Computed values

compound, space group, functional, result
RbTiP2O7, P21/c, r²SCAN+U, local magnetic moment on Ti 0.71 Bohr magnetons
LiZnCrF6, P-31c, r²SCAN+U, local magnetic moment on Cr 2.41 Bohr magnetons
HfFe6Ga6, Immm, DFT-r2SCAN, local magnetic moment on Hf -0.16 Bohr magnetons
orthorhombic MnFe14Ir, Cmmm, DFT-r2SCAN, local magnetic moment on Mn 3.46 Bohr magnetons; local magnetic moment on Ir 0.71 Bohr magnetons
triclinic K2NpPuBr8, P-1, r²SCAN+U, local magnetic moment on Np 3.76 Bohr magnetons; local magnetic moment on Pu 4.80 Bohr magnetons
monoclinic Na2VOF4, C2/c, r²SCAN+U, local magnetic moment on V 0.73 Bohr magnetons; local magnetic moment on O -0.12 Bohr magnetons
monoclinic USn2F8, C2/m, r²SCAN+rVV10, local magnetic moment on U 1.65 Bohr magnetons
Li2CuNpSe4, P2/m, DFT-r2SCAN, local magnetic moment on Cu -0.32 Bohr magnetons; local magnetic moment on Np 2.99 Bohr magnetons
orthorhombic Ba3Ru2O7, Cmmm, r²SCAN+rVV10, local magnetic moment on Ru 1.16 Bohr magnetons
monoclinic LuScCoSi2, C2/m, DFT-r2SCAN, local magnetic moment on Sc 0.06 Bohr magnetons
tetragonal Ba5Ga2As, I4/mcm, DFT-r2SCAN, local magnetic moment on Ga 0.06 Bohr magnetons
Co2FeV3(PO4)6, P1, r²SCAN+U, local magnetic moment on Fe -4.01 Bohr magnetons
cubic YRuZn4, F-43m, DFT-r2SCAN, local magnetic moment on Ru 0.32 Bohr magnetons
K5BaZrAs4, Cc, r²SCAN+rVV10, local magnetic moment on Zr -0.05 Bohr magnetons
Na4Cu(P3O9)2·4H2O, P-1, DFT-r2SCAN, local magnetic moment on Cu 0.75 Bohr magnetons
Ba3CaMg, Pm-3m, DFT-r2SCAN, local magnetic moment on Ca 0.09 Bohr magnetons; local magnetic moment on Mg -0.15 Bohr magnetons
Cu2MgAlS4, I-42m, DFT-r2SCAN, local magnetic moment on Cu 0.26 Bohr magnetons; local magnetic moment on S 0.07 Bohr magnetons
Ca2Ni3IrAs4, P-4m2, DFT-r2SCAN, local magnetic moment on Ir 0.21 Bohr magnetons
cubic HfFe4Sb, F-43m, DFT-r2SCAN, local magnetic moment on Hf -0.63 Bohr magnetons; local magnetic moment on Fe 2.63 Bohr magnetons
Tl3Cu2NiF9, P-3m1, r²SCAN+U, local magnetic moment on Cu 0.75 Bohr magnetons; local magnetic moment on Ni -1.73 Bohr magnetons
monoclinic K2Cr2USe6, C2/m, r²SCAN+rVV10, local magnetic moment on Cr 2.97 Bohr magnetons; local magnetic moment on U 2.02 Bohr magnetons
PuTcF7, P21, DFT-r2SCAN, local magnetic moment on Pu 4.32 Bohr magnetons; local magnetic moment on Tc -1.67 Bohr magnetons
BaAgCu2Cl6, P-1, r²SCAN+U+rVV10, local magnetic moment on Ag 0.18 Bohr magnetons; local magnetic moment on Cu 0.22 Bohr magnetons
triclinic Ag2PbNpBr8, P-1, r²SCAN+U, local magnetic moment on Np 3.00 Bohr magnetons
monoclinic CrP4O12, C2/c, r²SCAN+U, local magnetic moment on Cr 2.05 Bohr magnetons
rhombohedral Li6PaO6, R-3m, DFT-r2SCAN, local magnetic moment on Pa 0.08 Bohr magnetons; local magnetic moment on O 0.14 Bohr magnetons
GdPt2In, P63/mmc, DFT-r2SCAN, local magnetic moment on Gd 7.07 Bohr magnetons
orthorhombic YFe5Al7, Imm2, DFT-r2SCAN, local magnetic moment on Y -0.11 Bohr magnetons
orthorhombic CoNi14Ru, Amm2, DFT-r2SCAN, local magnetic moment on Co 2.02 Bohr magnetons; local magnetic moment on Ru 1.22 Bohr magnetons
monoclinic Fr3TiCl6, C2/c, r²SCAN+U+rVV10, local magnetic moment on Ti 0.84 Bohr magnetons
tetragonal CoPd12Pt3, P4/mmm, DFT-r2SCAN, local magnetic moment on Co 2.37 Bohr magnetons
triclinic Fe4Ni7Ir, P-1, DFT-r2SCAN, local magnetic moment on Ir 0.60 Bohr magnetons